## amorphous In-Ga oxide (In:Ga = 1:5), O atom (neighbours Ga at 1.90 Å (which has 4 O), Ga at 1.90 Å (3 O), Ga at 1.97 Å (5 O); 2.42 Å from the defect) at an O vacancy holding one H (charge -1; as H on metal; the missing O was bonded to 3 Ga; nearest metals Ga at 1.7 Å, Ga at 1.8 Å, Ga at 2.2 Å, In at 3.2 Å and Ga at 3.4 Å)
LAK on r2SCAN geometries results
remark: such values missed their lab check; a learned potential made the glass; metals trap two of the electrons, and in HSE06 such forms are almost never as stable as charge +1
C_Q(¹⁷O): 5.98 MHz
asymmetry parameter of the nuclear quadrupole interaction: 0.66

## magnesium and titanium co-doped AlN, hexagonal BN-like polymorph with planarity enforced, 16.7% and 16.7% of cation sites respectively, clamped to the wurtzite phase's (0001) plane at +1% biaxial strain, one quasi-random Al32Mg8Ti8N48 cell
HSE06 on r2SCAN+rVV10 geometries results
remark: not checked against measurements
film energy relative to the wurtzite-type film: 186.7 meV per formula unit

## MgO (space group Fm-3m), F on O's site next to a vacancy of Mg, charge +2, spin 3/2, about C2v symmetry, nucleus: F with 5 Mg at 2.09 to 2.18 Å, part of the defect, 3.05 Å from the atom with the most spin
r2SCAN on HSE06 geometries results
remark: HSE06, which gave the structure, may spread the hole too far; in a test radical the isotropic part was over 25% off the all-electron value
isotropic ¹⁹F hyperfine coupling constant: -4.29 MHz
axial component b of the fluorine-19 hyperfine interaction (A∥ = a_iso + 2b): -1.15 MHz

## bare rutile GeO2(110), etch step Br2(g) → Br (on 1 Ge) + Br (on 1 O) (Br2 breaking its Br-Br bond), 1.07 nm² cell
r2SCAN+rVV10 results
remark: sensitive to the slab's thickness; charges from the smooth valence density
net charge of the gas-derived atoms from Bader analysis of the adsorbed product state: -0.05 e

## Mn3 cluster adsorbed on monolayer MoTe2
r2SCAN+rVV10 results
remark: this method missed its lab check; reactions weren't searched for, so a lower one may exist
energy of the surface-bond-breaking configuration relative to the lowest-energy intact configuration: -3.62 eV

## the reaction HCOOH* → CHOH* + O* on Mo(110) precovered with 7.1 CO per nm², 1.12 nm² cell
harmonic transition-state theory on rev-vdW-DF2 results
remark: this method missed its lab check on clean surfaces' barriers; the barrier may be far too high, as the top wasn't joined to the reactant; any barrier to entering the layer is left out; no saddle, as the path falls straight to the products
log10 of the unblocked reaction probability per gas-surface encounter at 300 °C (no blocking by the layer): 0.0

## Si2N2O glass, reaction Si-O + CH3OH → Si-OCH3 + H-O of one molecule with one Si-O bond, at one 1.63 Å bond picked for a low transition state and for a low product, with the attacked Si bonded to 3 O and 1 N, and the leaving O to 2 Si at an angle of 120° to the bond, with the molecule beside it, before it reacts
r2SCAN+rVV10 results
remark: a learned potential made the glass
QTAIM charge of the attacked Si center: 3.22 e
q_Bader(leaving O): -1.63 e
Bader effective charge of the O atom originating from the molecule: -1.33 e
partial charge (Bader) on the transferred H: 0.68 e

## alpha-Al2O3 (space group R-3c), C on Al's site, net spin 0 μB at charge -1 and 1 μB at charge -2, in a metastable form at charge -1
r2SCAN meta-GGA results
remark: it has rearranged away from the named sites; one charge is never the lowest (negative U); this method missed its lab check
ε(−1/−2) − Ev: 4.61 eV
Ec − ε(−1/−2): 2.54 eV

## cubic Y2O3 (space group Ia-3), Al on Y's site next to Si on Y's site, charge -1, on the Y site with 6 O at 2.28 Å and the Y site with 6 O at 2.25 to 2.33 Å, atom: Al with 4 O at 1.79 to 1.88 Å, part of the defect
r2SCAN ΔSCF results
remark: such values missed their lab check, which had only other elements
Al 2p XPS chemical shift vs. Al on the Y site (q = 0): -0.71 eV
Al 2p BE shift due to initial-state effects, relative to the Al-on-Y defect at q = 0: -0.74 eV
core-hole screening contribution to the Al 2p binding-energy shift with respect to substitutional Al_Y with charge 0: 0.03 eV

## interstitial H in the near-interface region of the HfO2/GaN(0001) system, 1.0 Å into the amorphous HfO2 from interface 1, the Ga face, (0001), of GaN against HfO2, bonded to 1 O at charge +1, bonded to 2 Hf at charge -1
HSE06 hybrid DFT results
remark: one site in one model; one charge is only metastable; the H stays a proton, with its electrons on the stack's own atoms; this method missed its lab check
position of the vertical 0 → +1 level above the top of the valence band of GaN: 2.61 eV
Franck-Condon shift in the final state of the 0 → +1 charge transition: 1.22 eV
mass-weighted distortion ΔQ (+1/0): 4.7 amu^½ Å

## Pca2₁ Hf0.5Zr0.5O2 with Zn on 6.25% and W on 6.25% of the cation sites, stress-free, one quasi-random Hf14Zr14Zn2W2O64 cell, uniform polarization reversal through the tetragonal structure
DFT-LDA results
remark: not checked against measurements
energy barrier to polarisation reversal, ΔEb: 39.2 meV per formula unit
energy of the switched state relative to the initial state, with the dopant sites unchanged: -3.8 meV per formula unit
ferroelectric polarization Ps along c, half of the total reversal 2P_s: 55.6 μC/cm²

## amorphous SnO2, reaction Sn-O + HBr → Sn-Br + H-O of one molecule with one Sn-O bond, at one 1.98 Å bond picked for a low product, with the attacked Sn bonded to 6 O, and the leaving O to 2 Sn at an angle of 125° to the bond
r2SCAN+rVV10 results
remark: a learned potential made the glass; other bonds change too; the molecule falls apart with no barrier; includes a lasting rearrangement of the glass
ZPE-corrected minus uncorrected reaction energy (both measured from the free gas and the empty glass): 0.20 eV

## La on Ta's site in a stack of amorphous Ta2O5 between TiN(001) electrodes with 5.2 more O per nm², 2.9 Å from the electrode's outer plane at interface 1, at a site bonded to 1 N + 6 O, 8.6×10¹³ per cm²
HSE06 hybrid DFT results
remark: one site in one model; includes a wider rearrangement of the stack; another form of the defect shifts it differently; only its sign was checked against measurements
shift of the metal/oxide barrier for electrons (positive toward higher effective work function): 0.04 eV

## an Al vacancy near the interface of pseudomorphic Al0.5Ga0.5N on GaN(0001), 4.1 Å into the Al0.5Ga0.5N from interface 1, the Ga face, (0001), of GaN against Al0.5Ga0.5N, at a site bonded to 4 N
HSE06 hybrid DFT results
remark: one site in one model; a broken-symmetry spin state
total spin magnetization in charge state +1: 0.00 μB
d_min(N–N) across the vacancy, q = +1: 3.54 Å
largest Hirshfeld-projected spin on any one atom, an N atom, charge state +1: 0.76 μB

## clean Si-Co-Si trilayer-terminated CoSi2(111), I atom (in I2Si; bonded to Si, and to Co of the surface) of reacted SiI4 (split into I2Si (on Co and Si) and 2 × I (on Co and Si)), coverage 0.91 per nm²
RPBE ΔSCF on r2SCAN+rVV10 geometries results
remark: its lab check passed, but had no case like this; other products may be lower
I 3d5/2 binding energy (referenced to the Fermi level, calibrated to one measured line): 620.05 eV

## the reaction Al(acac)(CH3)2* → Al(acac)(CH3)* + CH3* on Pt(111), acac: acetylacetonate
RPBE//rev-vdW-DF2 results
remark: this method puts whole depositions too far uphill; a bond is so stretched that an adsorbate may be little more than its pieces
reaction energy at infinite separation of the adsorbed species: -1.65 eV

## single Ta atom adsorbed on Ir(110)
transition-state theory on PBEsol results
remark: the same calculation in r2SCAN+rVV10 missed its lab check on barriers; the prefactor is assumed, and may be tenfold off
rate per path of the adatom exchange mechanism with a surface-layer atom at 25 °C: 0.0012 s⁻¹
rate per path of the adatom exchange mechanism with a surface-layer atom at 100 °C: 1.3 s⁻¹
rate per path of the adatom exchange mechanism with a surface-layer atom at 250 °C: 3800 s⁻¹
rate per path of the adatom exchange mechanism with a surface-layer atom at 400 °C: 310000 s⁻¹

## hydroxylated (101) face of α-cristobalite (SiO2) bearing 4.9 Q³ silanols per nm², etch step (*O)SiF2(CH3) + HF(g) → *OH + SiF3(CH3)(g) (HF breaking the last Si-O back bond), 1.63 nm² cell
rev-vdW-DF2//r2SCAN+rVV10 results
remark: r2SCAN+rVV10 missed its lab check on barriers
reaction barrier measured from the adsorbed initial state: 1.15 eV
transition-state energy relative to the separated reactants: 0.60 eV
ΔE‡_rev (adsorbed products → TS): 0.98 eV

## CH2CCHN(ads) → CH2CCN(ads) + H(ads) on Al/Cu-terminated θ-CuAl2(101)
harmonic transition-state theory on RPBE//rev-vdW-DF2 results
remark: the surface itself rearranges
log10(k1/s⁻¹), forward step, T = 200 °C: 0.4
log10(k1/s⁻¹), forward step, T = 300 °C: 2.6
log10(k1/s⁻¹), forward step, T = 400 °C: 4.3
log₁₀(k_−1/s⁻¹), reverse step, per site with θ = 1 for each reacting adsorbate, T = 300 °C: 4.2

## monoclinic ZrO2 (space group P21/c), Tc on Zr's site, charge -3, spin 1, about C1 symmetry, nucleus: Tc with 4 O at 1.98 to 2.13 Å and 2 Zr at 2.71 to 2.75 Å, part of the defect and with the most spin
PBEsol on HSE06 geometries results
remark: transition-metal guests' couplings missed their lab check; this charge is never the stable one; the ground state is unsure; the orbital term is left out, and may be large
⁹⁹Tc Fermi contact coupling: -154 MHz
⁹⁹Tc dipolar hyperfine constant b (A∥ = a + 2b): 68.4 MHz

## H interstitial near the interfaces of ZrO2 on SiO2 on Si(001), 1.3 Å into the amorphous SiO2 from interface 1, the upper (001) face of Si against SiO2, bonded to 1 O at charge +1, bonded to 1 Si at charge -1
r2SCAN meta-GGA results
remark: one site in one model; its rebonding leaves an atom further out short of a bond; not converged with the cell's size; its depth differs with its charge; the same calculation in HSE06 missed its lab check
0/-1 CTL with respect to the VBM of Si: 0.41 eV

## SH/H-terminated Ge(100)-(2×1) (one of each per dimer, all SH on the same side of the dimer row), band of the symmetric C-H stretch of CH3 bonded to N (6 modes per cell) at the reacting site after the step S-H* + Hf(NMe2)4 → S-Hf(NMe2)3* + HNMe2, 1.3 nm² cell
DFT (PBEsol) results
remark: the product may have lower forms
intensity-weighted harmonic frequency ΣI_iω_i/ΣI_i: 2867 cm^-1

## bixbyite indium oxide (space group Ia-3, #206), indium monovacancy paired with a magnesium-on-indium substitution (V_In–Mg_In), in its lowest form at each charge
r2SCAN meta-GGA results
remark: not checked against measurements
defect relaxation volume for q = 0: -1.0 Å^3

## an O vacancy near the interface of amorphous Al2O3 on monolayer WSe2, 4.3 Å into the amorphous Al2O3 from interface 2, at a site bonded to 3 Al
r2SCAN+rVV10 results
remark: one site in one model; one charge is only metastable; includes a wider rearrangement of the stack; the defect moves or rebonds away from this site; not converged with the cell's size; a lower structure may be missing; the same calculation in HSE06 missed its lab check
ε(+2/+1) − E_VBM (monolayer WSe2): 2.63 eV

## zinc-blende boron arsenide, palladium in an interstitial position (Pd_i)
r2SCAN with HSE06 band edges results
remark: a lower state may be missing; a further charge may be stable
only stable charge state: 0.00 e

## added Mg atom in a-Ru70Ta30, relaxed from the largest voids, mean over sites
r2SCAN meta-GGA results
remark: a learned potential made the glass
QB(Mg), relaxed site: 1.57 e
Bader volume of Mg at its equilibrium site: 5.0 Å^3
μ(Mg) at the equilibrium site: 0 μB
minimum interatomic distance to Mg at its resting site: 2.52 Å

## reaction CH2CC* → CHCC* + H* on Al-terminated D023-ZrAl3(110)
harmonic transition-state theory on rev-vdW-DF2 results
remark: this method missed its lab check on barriers; a lower minimum than the products' lies just after the saddle
log₁₀(k_−1/s⁻¹), reverse step, per site with θ = 1 for each reacting adsorbate, T = 300 °C: 2.8

## gas-phase Rh(C2H4)(acac) + HF oxidative addition yielding RhH(C2H4)(acac)F, acac: acetylacetonate
transition-state theory with Eckart tunneling on ωB97M-V//ωB97X-D3(BJ) results
remark: this method missed its lab check on rates; may be far slower at low pressure
base-10 logarithm of the high-pressure-limit probability of reaction per collision at 100 °C: -6.1
base-10 logarithm of the high-pressure-limit probability of reaction per collision at 200 °C: -5.7
base-10 logarithm of the high-pressure-limit probability of reaction per collision at 300 °C: -5.4
base-10 logarithm of the high-pressure-limit probability of reaction per collision at 400 °C: -5.2

## hexagonal Ti2AlC (space group P63/mmc, #194), migration of the lithium interstitial
optB86b-vdW on r2SCAN geometries results
remark: not checked against measurements
migration barrier within the (001) plane: 0.47 eV
upper bound on the 3D migration barrier: 4.36 eV
solution energy at the highest saddle point, relative to bulk Li: 1.56 eV

## baddeleyite-type hafnium oxide, hydrogen in an interstitial position paired with a scandium-on-hafnium substitution (H_i–Sc_Hf), in its lowest form at each charge
HSEsol results
remark: the supercell may bias an open shell's anisotropy; not checked against measurements
minimum principal component of the elastic dipole tensor, charge state +1, Fermi level at the valence band maximum (positive for expansion): -3.2 eV
intermediate principal value of the force dipole tensor (elastic dipole, positive for dilation of the crystal) in the +1 charge state, EF at the valence band top: 0.0 eV
largest principal value of the elastic dipole tensor in charge state +1 with the Fermi level at the VBM (positive for lattice expansion): 6.0 eV

## Ga2O3 in the amorphous phase, O atom (neighbours Ga at 1.86 Å (which has 4 O), Ga at 1.92 Å (5 O), Ga at 1.98 Å (6 O)), defect-free, quenched sample 8
r2SCAN ΔSCF results
remark: not checked against measurements; a learned potential made the glass
O 1s chemical shift in binding energy, referenced to the average of all O sites in the defect-free film: -0.88 eV

## amorphous 1:1:4 indium-gallium-zinc oxide, Zn atom (bonded to 4 O; 2.36 Å from the defect) at an O vacancy holding one H (charge -1; as H on metal; the missing O was bonded to 1 In and 2 Zn; nearest metals Zn at 1.6 Å, Zn at 1.8 Å, In at 1.8 Å, In at 2.8 Å and Zn at 2.8 Å)
r2SCAN meta-GGA results
remark: such values missed their lab check; a learned potential made the glass; metals trap two of the electrons, and in HSE06 such forms are almost never as stable as charge +1
⁶⁷Zn quadrupolar coupling constant C_Q: -31.0 MHz
asymmetry parameter of the nuclear quadrupole interaction: 0.68